Simulation summary

FrCs2ScF6 [I4/m] by PBEsol → max. Γ phonon freq. (computed cell) 482.6 cm⁻¹
RbCrTeS [Cm] by r2SCAN → max. Γ phonon freq. (computed cell) 293.8 cm⁻¹, largest local spin magnetic moment μ_spin 3.117 Bohr magnetons, RbCrS2–RbCrTe2 mixing energy (R3m endmembers as reference) 64.64 meV per atom
stannite Ag2ZnSnS4 by PET-OMat-S (machine-learned potential) → max. Γ phonon freq. (computed cell) 320.1 cm⁻¹
VMn2Ga [P4/mmm] by PET-OMat-S (machine-learned potential) → max. Γ phonon freq. (computed cell) 315.1 cm⁻¹
PbZn3TeSSe2 [Cm] by r2SCAN → max. Γ phonon freq. (computed cell) 274.0 cm⁻¹
RbK3SeSO6 [P3m1] by r2SCAN+D3(BJ) → max. Γ phonon freq. (computed cell) 968.5 cm⁻¹
Ba2CuAgO3 [Cm] by r2SCAN → max. Γ phonon freq. (computed cell) 683.1 cm⁻¹, Ba2Cu2O3–Ba2Ag2O3 mixing energy (C2/m endmembers as reference) 6.740 meV per atom
ZnTlAlS3Te [P1] by HSE06 → max. Γ phonon freq. (computed cell) 426.9 cm⁻¹
Ga2AsN [Cm] by PET-OMAD-S (machine-learned potential) → max. Γ phonon freq. (computed cell) 571.5 cm⁻¹, GaN–GaAs mixing energy (P63mc endmembers as reference) 175.6 meV per atom
MgBiSbF8 [Cm] by r2SCAN+D3(BJ) → max. Γ phonon freq. (computed cell) 544.9 cm⁻¹
Zn3CdO2S2 [C2] by HSE06 → max. Γ phonon freq. (computed cell) 470.4 cm⁻¹, Cd2OS–Zn2OS mixing energy (I-42d endmembers as reference) 5.375 meV per atom
PbSnTeSe [P21/m] by PBEsol → max. Γ phonon freq. (computed cell) 122.3 cm⁻¹
Rb4I3BrF4 [Amm2] by HSE06 → max. Γ phonon freq. (computed cell) 261.3 cm⁻¹, RbBrF–RbIF mixing energy (I4/mmm endmembers as reference) -8.063 meV per atom
W2Al2SO7 [Imm2] by PET-OMAD-S (machine-learned potential) → max. Γ phonon freq. (computed cell) 807.0 cm⁻¹
VRh3 [R-3m] by MACE-MPA-0 (machine-learned potential) → max. Γ phonon freq. (computed cell) 243.0 cm⁻¹
In2Al2SSe3 [Cm] by HSE06+D3 → max. Γ phonon freq. (computed cell) 388.7 cm⁻¹
NbNiGe [P4/nmm] by HSE06 → max. Γ phonon freq. (computed cell) 306.8 cm⁻¹
YGaO2S [P4mm] by HSE06 → max. Γ phonon freq. (computed cell) 666.2 cm⁻¹
Li2MgBrCl3 [Amm2] by HSE06 → max. Γ phonon freq. (computed cell) 368.1 cm⁻¹, Li2MgBr4–Li2MgCl4 mixing energy (Cmmm endmembers as reference) 6.366 meV per atom
MgK2ZnH4F2 [I4/mmm] by LDA → max. Γ phonon freq. (computed cell) 1513 cm⁻¹
MnZn3Te4 [P-42m], -0.8% biaxial strain in the (110) plane by HSE06 → max. Γ phonon freq. (computed cell) 210.9 cm⁻¹, largest local spin magnetic moment μ_spin 4.592 Bohr magnetons, E(ε) − E(0) 0.985 meV per atom, avg. in-plane stress (+ = tension) -0.664 GPa
AlNbO4 [I-4m2] by HSE06 → max. Γ phonon freq. (computed cell) 947.6 cm⁻¹
Sc2NS [R-3m] by MACE-MPA-0 (machine-learned potential) → max. Γ phonon freq. (computed cell) 412.7 cm⁻¹
NaBaAs [F-43m] by PBEsol → max. Γ phonon freq. (computed cell) 161.7 cm⁻¹
RbK3In4Pb2Sn2 [I4mm] by PBEsol → max. Γ phonon freq. (computed cell) 136.6 cm⁻¹, Rb2In2PbSn–K2In2PbSn mixing energy (P4mm endmembers as reference) 1.056 meV per atom
Rb2KInI3Br [Pm] by HSE06 → max. Γ phonon freq. (computed cell) 106.9 cm⁻¹, Rb2KInBr4–Rb2KInI4 mixing energy (P2/m endmembers as reference) 3.575 meV per atom
Ti3GeO8 [Pmmm] by r2SCAN → max. Γ phonon freq. (computed cell) 828.7 cm⁻¹
K4NaAg3O4 [I-42m] by MACE-MPA-0 (machine-learned potential) → max. Γ phonon freq. (computed cell) 302.9 cm⁻¹
WTe2 [P-6m2] by r2SCAN+rVV10 → max. Γ phonon freq. (computed cell) 246.0 cm⁻¹
LaNbO4 [I41/amd] by r2SCAN → max. Γ phonon freq. (computed cell) 878.1 cm⁻¹
ZnCN2 [R-3m] by PBEsol → max. Γ phonon freq. (computed cell) 2048 cm⁻¹
HfSnO4 [C2/c] by PBEsol → max. Γ phonon freq. (computed cell) 716.0 cm⁻¹